First-principles data

4H-SiC (P63mc), substitutional Mg impurity at the Si site complexed with a substitutional Mg impurity at the Si site (MgSi–MgSi), 4H polytype, charge +1, spin 5/2, on the hexagonal site of Si and the quasi-cubic site of Si, about Cs symmetry, nucleus: C with 4 Si at 1.88 to 1.89 Å, 5.58 Å from the atom with the most spin, mean of 2 alike | HSE06 | isotropic ¹³C hyperfine coupling a 3.19 MHz | axial ¹³C hyperfine coupling b (A∥ = a + 2b) 2.06 MHz | net spin on the atom (in its Voronoi cell) 0.107 electrons | net s spin on the atom (in its PAW sphere) 0.004 electrons | net p spin on the atom (in its PAW sphere) 0.065 electrons
diamond (C), Be on a lattice site complexed with Mg on a lattice site (BeC–MgC), charge 0, spin 1, about C3v symmetry, nucleus: C with 4 C at 1.54 to 1.55 Å, 2.52 Å from the atom with the most spin, mean of 3 alike | HSE06 | isotropic ¹³C hyperfine coupling a 2.94 MHz | axial ¹³C hyperfine coupling b (A∥ = a + 2b) -0.61 MHz | net spin on the atom (in its Voronoi cell) 0.010 electrons | net s spin on the atom (in its PAW sphere) 0.001 electrons | net p spin on the atom (in its PAW sphere) 0.008 electrons